First-principles data

* Be2AlF7 (R-3), temperature: 300, grain: 20: Boltzmann equation in r2SCAN r2SCAN BTE lattice thermal conductivity at room temperature, averaged over x, y and z 5.51 W m⁻¹ K⁻¹, smallest eigenvalue of the κ_L tensor at room temperature (r2SCAN-BTE) 4.13 W m⁻¹ K⁻¹, κ_ph anisotropy ratio (max/min, 300 K, r2SCAN-BTE) 1.50, mean relative phonon linewidth at room temperature (BTE, r2SCAN) 2.35 %, Wigner coherence term as a fraction of the total lattice thermal conductivity at room temperature (r2SCAN, Boltzmann transport) 7.54 %, isotropically averaged lattice contribution to the thermal conductivity for a crystallite size of 20 nm at room temperature (DFT, r2SCAN) 3.6 W m⁻¹ K⁻¹
* Ag2PdO3 (R32), temperature: 300: Boltzmann equation in r2SCAN r2SCAN BTE lattice thermal conductivity at room temperature, averaged over x, y and z 2.04 W m⁻¹ K⁻¹, smallest eigenvalue of the κ_L tensor at room temperature (r2SCAN-BTE) 2.00 W m⁻¹ K⁻¹, κ_ph anisotropy ratio (max/min, 300 K, r2SCAN-BTE) 1.03, mean relative phonon linewidth at room temperature (BTE, r2SCAN) 2.88 %, Wigner coherence term as a fraction of the total lattice thermal conductivity at room temperature (r2SCAN, Boltzmann transport) 15.87 %